DFT results

YVS3 (space group Pnma), absolute temperature 600 K by r²SCAN => frequency at which the normalised accumulated lattice thermal conductivity for 100 nm crystallites reaches 50% 68 cm^-1, frequency at which the normalised accumulated lattice thermal conductivity for 100 nm crystallites reaches 90% 204 cm^-1
Mg3MnTe4 (space group Pmn21), absolute temperature 300 K by r2SCAN+rVV10 => frequency at which the normalised accumulated lattice thermal conductivity for 100 nm crystallites reaches 50% 45 cm^-1, frequency at which the normalised accumulated lattice thermal conductivity for 100 nm crystallites reaches 90% 83 cm^-1
LaTiAsO2 (space group Cmcm), absolute temperature 300 K by r²SCAN => frequency at which the normalised accumulated lattice thermal conductivity for 100 nm crystallites reaches 50% 99 cm^-1, frequency at which the normalised accumulated lattice thermal conductivity for 100 nm crystallites reaches 90% 220 cm^-1
quaternary Heusler TiFeCoAl, absolute temperature 300 K by r²SCAN => frequency at which the normalised accumulated lattice thermal conductivity for 100 nm crystallites reaches 50% 202 cm^-1, frequency at which the normalised accumulated lattice thermal conductivity for 100 nm crystallites reaches 90% 287 cm^-1